DFT results

| Compound | Symmetry | Case | Functional | Remark | Result |
|---|---|---|---|---|---|
| a-InGaO (In:Ga = 1:5) | - | In atom (bonded to 6 O; 3.60 Å from the defect) at interstitial H (charge -1; as H on metal; nearest metals Ga at 1.5 Å, In at 2.3 Å, Ga at 2.3 Å, Ga at 3.5 Å and Ga at 3.5 Å) | DFT-r2SCAN | such values missed their lab check, which had only other elements; a learned potential made the glass; usually not the lowest form at this charge; includes a lasting rearrangement of the glass | ¹¹⁵In NMR quadrupolar coupling parameter C_Q 254 MHz; asymmetry ηQ of the quadrupole coupling tensor 0.55 |
| platinum dialuminide | Fm3̄m | Mn diffusion via vacancies, on Al's site, paired with a vacancy of Al, rich limits set by the pure elements or spontaneous vacancies, ignoring other compounds | DFT-r2SCAN | this method missed its lab check; diffusion in real samples may be far faster | activation energy of diffusion with equilibrium vacancies, Pt-rich 2.05 eV; activation energy of diffusion with equilibrium vacancies, Al-rich 3.50 eV |
| elemental silicon | - | Au substitutional next to an interstitial vanadium atom, net spin 2 μB at charge +2 and 1 μB at charge +1 | DD-r2SCAN | may be a broken-symmetry spin state | offset ΔQ of the potential energy curve minima for charge states +2 and +1 1.20 amu^½ Å; largest atomic displacement between the +2 and +1 charge states 0.08 angstrom |
| tantalum mononitride | P6̄m2 | isolated 1.3 nm thick (0001) slab, 9 atomic layers, both faces Ta-terminated, with 6.7 Cl atoms/nm² adsorbed in an ordered layer on the top face, 300 K, current along [11-20] | PBEsol on rescaled r2SCAN geometries | not checked against measurements; a slightly lower magnetic state may exist; the adsorbed atoms are so close that they probably repel and overlap | ballistic-limit G/W (chemical potential shift Δμ = -0.2 eV) 6.79 G₀/nm; ballistic-limit G/W (chemical potential shift Δμ = -0.1 eV) 5.95 G₀/nm; ballistic-limit G/W (chemical potential shift Δμ = +0.1 eV) 3.94 G₀/nm; ballistic-limit G/W (chemical potential shift Δμ = +0.2 eV) 3.47 G₀/nm |
| bare Ni(111) | - | ordered monolayer of the carboxylic acid C7H5F9O2 (R-COOH → RCOO* + ½ H2, R = 1H,1H,2H,2H-perfluorohexyl), 3.21 molecules per nm², 1 per cell | optB88-vdW on rev-vdW-DF2 geometries | not checked against measurements | reaction energy per molecule relative to the uncoated surface and gas-phase molecules (negative = favorable) -1.60 eV |
| Rh | Fm-3m | cleavage through a sheet of Ag on Rh sites in the (111) plane, 4.0 Ag per nm² or 1 per 4 primitive cells of the plane, neutral cell, cut between atomic planes 2.19 Å apart | DFT-r2SCAN | r2SCAN probably overstates the clean faces' magnetism | decohesion energy for complete rigid separation 4.053 J m⁻² |
| amorphous InGaZnO4 | - | one Ar atom, at one cell's lowest site, centred 2.1 Å from the nearest atom of the undisturbed glass, closest contact Ar to O 2.70 Å | PBE0-D3(BJ) on r2SCAN+rVV10 geometries | not checked against measurements; a learned potential made the glass; bonds of the glass change | incorporation energy relative to the isolated gas species (negative if bound) 1.70 eV |
| low quartz (silicon dioxide) | - | Mg(Si)–P(Si) center, net spin 1 μB at charge +2 and 0 μB at charge +1 | DD-r2SCAN | it has rearranged away from the named sites; such values missed their lab check | energy released on relaxing charge state +2 from the equilibrium geometry of charge state +1 to its own 1.68 eV; SHR in charge state +2, from the geometry of charge state +1 47; effective vibrational quantum ħΩ at charge +2 along the generalized coordinate Q between charge states +2 and +1 30 meV; energy released on relaxing charge state +1 from the equilibrium geometry of charge state +2 to its own 1.81 eV; SHR in charge state +1, from the geometry of charge state +2 47; effective vibrational quantum ħΩ at charge +1 along the generalized coordinate Q between charge states +2 and +1 33 meV |